First-principles data

H/Si₀.₅Ge₀.₅(100)-(2×1) at a coverage of 1 H per dimer atom, recoil ejection of GeH from the surface, kick along the outward normal to the group GeH as a whole, which has 1 Ge-Ge and 2 Ge-Si bonds to the surface and whose Ge lies 1.46 Å below the highest atom, 1.22 nm² cell at 0 K, one trajectory after a recoil of 9.53 eV by r²SCAN molecular dynamics → Δz of GeH at 10.32 fs 0.510 Å, Δz of GeH at 21.69 fs 1.02 Å, Δz of GeH at 35.46 fs 1.55 Å, Δz of GeH at 50.18 fs 2.02 Å, Δz of GeH at 68.05 fs 2.52 Å, Δz of GeH at 88.24 fs 3.00 Å